First-principles data

| Crystal | Symmetry | Case | Functional | Remark | Result |
|---|---|---|---|---|---|
| H-passivated Si(100)-2×1 surface made up of H–Si–Si–H dimers | - | band of the rock of BH2 bonded to B (mixed with the wag of H bonded to two B; one mode per cell) at the reacting site after the step Si-H* + B2H6 → Si-B2H5* + H2, cell area 1.2 nm² | GGA-PBEsol | the product may have lower forms | harmonic wavenumber 830 cm-1 |
| monoclinic HfO₂(001) after amination, bearing bridging NH₂ at 3.8 nm⁻² and bridging OH at 3.8 nm⁻² | - | band of the O-H stretch of hydrogen-bonded OH bonded to two Hf (one mode per cell) at the reacting site after the step N-H* + SiMe3(NMe2) → N-SiMe3* + HNMe2, cell area 1.1 nm² | rev-vdW-DF2 | such values missed their lab check in r2SCAN+rVV10; the product may have lower forms | harmonic wavenumber 2835 cm-1 |
| amorphous SiO₂ with a surface OH density of 4.1 nm⁻² | - | band of the bend of OH bonded to Si (the highest in wavenumber of 3 such; one mode per cell), cell area 1.5 nm² | r2SCAN+rVV10 | such values missed their lab check in r2SCAN+rVV10; one small patch, and a learned potential made the glass | harmonic wavenumber 1143 cm-1; harmonic wavenumber with D in place of H 831 cm-1 |
| zinc-blende GaAs | F-43m | S on As's site next to a vacancy of Ga, charge 0, C3v symmetry, local vibrational mode: the only one, 2-fold degenerate | PBEsol at r2SCAN's lattice | the ground state's spin is unsure; another spin is lower in r2SCAN; may lie within the host's longitudinal optical band | harmonic wavenumber (64-site cell, one k-point) 289 cm-1 |
| bare Mo(110) surface | - | band of the antisymmetric deformation of CH3 bonded to Al (mixed with the antisymmetric deformation of CH3 bonded to Al and Mo; 2 modes per cell) at the reacting site after the step AlMe3 → AlMe2* + Me*, cell area 1.1 nm² | GGA-PBEsol | such values missed their lab check in r2SCAN+rVV10; the product may have lower forms | harmonic wavenumber (intensity-weighted mean) 1364 cm-1 |
| (SH + H)/Ge(100)-(2×1) with one pair on every dimer and all pairs oriented alike along the row | - | band of the antisymmetric Hf-N stretch of N bonded to two C and Hf (mixed with the rock of CH3 bonded to N; symmetric N-C stretch of CH3 bonded to N; one mode per cell) at the reacting site after the step S-H* + Hf(NMe2)4 → S-Hf(NMe2)3* + HNMe2, cell area 1.3 nm² | GGA-PBEsol | the product may have lower forms | harmonic wavenumber 531 cm-1 |
| amorphous InGaZnO₄ with a surface OH density of 6.9 nm⁻² | - | band of the symmetric C-H stretch of CH2 bonded to C and Zn (one mode per cell) at the reacting site after the step O-H* + ZnEt2 → O-ZnEt* + C2H6, cell area 1.2 nm² | r2SCAN+rVV10 | such values missed their lab check in r2SCAN+rVV10; one small patch, and a learned potential made the glass; noisy force constants; the product may have lower forms | harmonic wavenumber 3020 cm-1; anharmonic wavenumber (Morse estimate) 2888 cm-1; harmonic wavenumber with D in place of H 2194 cm-1 |
| bare (0001) surface of α-Al₂O₃ | - | band of the antisymmetric Al-O stretch of O bonded to three Al and Mo (the higher in wavenumber of 2 such; one mode per cell) at the reacting site after the step MoF6 → MoF5* + F*, cell area 1.4 nm² | GGA-PBEsol | such values missed their lab check in r2SCAN+rVV10; the product may have lower forms | harmonic wavenumber 761 cm-1 |
| zinc-blende SiC | - | Siᵢ center, 3C polytype, charge 0, C2v symmetry, local vibrational mode: the highest of 4, mainly a stretch of C-Si | HSE06 at r2SCAN's lattice | may lie within the host's longitudinal optical band | harmonic wavenumber 1029 cm-1 |
| bare Ru(0001) surface | - | band of the bend of CH bonded to two C and Ru (mixed with the C-C stretch of CH bonded to two C and Ru; the 3rd highest in wavenumber of 6 such; 3 modes per cell) at the reacting site after the step RuCp2 → C10H9Ru* + H* (RuCp2 dissociates at a C-H bond of a ring), cell area 1.0 nm² | rev-vdW-DF2 | such values missed their lab check in r2SCAN+rVV10; the product may have lower forms | harmonic wavenumber (intensity-weighted mean) 1037 cm-1 |
| AlN(101̄0) with all Al on-top sites singly occupied by NH₂ and all N on-top sites by H | - | gain peak (mostly the symmetric N-H stretch of hydrogen-bonded NH2 bonded to Al) in the infrared difference spectrum (after less before, reacting groups only, field normal to the surface, 20 cm-1 line width) of the step N-H* + N-Hf(NH2)3* → (N)2Hf(NH2)2* + NH3 (earlier: HfCl4 binds at N-H and loses Cl as HCl, then NH3 replaces the grafted group's Cl with NH2, releasing HCl (three times)), cell area 0.9 nm² | r2SCAN+rVV10 | the product may have lower forms | harmonic wavenumber 3441 cm-1 |
| zinc-blende InP | F-43m | N on P's site next to O on P's site, charge +1, Cs symmetry, local vibrational mode: the highest of 6, mainly a stretch of In-N | PBEsol at r2SCAN's lattice | the structure may be metastable in r2SCAN | harmonic wavenumber (64-site cell, one k-point) 470 cm-1 |
| alpha-GaN | - | Mn_Ga-Li_Ga pair, charge -2, Cs symmetry, local vibrational mode: the highest of 8, mostly of atoms other than the defect's Li | r²SCAN | may lie within the host's longitudinal optical band | harmonic wavenumber 751 cm-1 |
| O/Ir(111) at θ = 1/4 ML, fcc hollow sites, (2×2) | - | band of the bend of CH bonded to two C and Ir (mixed with the C-C stretch of CH bonded to two C and Ir; the highest in wavenumber of 6 such; one mode per cell) at the reacting site after the step RuCp2 → Ru(C5H5)* + C5H5*, cell area 1.0 nm² | rev-vdW-DF2 | such values missed their lab check in r2SCAN+rVV10; the product may have lower forms | harmonic wavenumber 1334 cm-1 |
| CuAu-I ordered In₀.₅Ga₀.₅As | P4̄m2 | S_As-Be_Ga pair, In and Ga in alternate (001) planes (the real alloy is mostly random), charge 0, Cs symmetry, local vibrational mode: the highest of 3 | r²SCAN | - | harmonic wavenumber 437 cm-1; harmonic wavenumber (64-site cell, one k-point) 424 cm-1 |
| zinc-blende CdTe | F-43m | As on Te's site next to P on Te's site, charge +1, Cs symmetry, local vibrational mode: the 2nd highest of 4 | PBEsol at r2SCAN's lattice | - | harmonic wavenumber (64-site cell, one k-point) 278 cm-1 |
| bare Rh(111) | - | band of the antisymmetric N-C stretch of CH3 bonded to N (mixed with the rock of CH3 bonded to N; the higher in wavenumber of 2 such; one mode per cell) at the reacting site before the step NMe2* + H* → HNMe2 (earlier: HNMe2 dissociates at a bond to H), 1.0 nm² cell | r2SCAN+rVV10 | such values missed their lab check in r2SCAN+rVV10 | harmonic wavenumber 1135 cm-1 |
| C-type Y₂O₃ | - | Hᵢ-F_O pair, charge 0, C1 symmetry, local vibrational mode: the highest of 3 | RPBE at r2SCAN's lattice | - | harmonic wavenumber (80-site cell, one k-point) 1217 cm-1 |
| c-In₂O₃ | - | F_O-C_O pair, charge +1, C1 symmetry, local vibrational mode: the 2nd highest of 3 | r²SCAN | its lab check passed, but had no case like this; may lie within the host's longitudinal optical band | harmonic wavenumber 655 cm-1; harmonic wavenumber (¹³C in place of ¹²C at the defect's C) 647 cm-1 |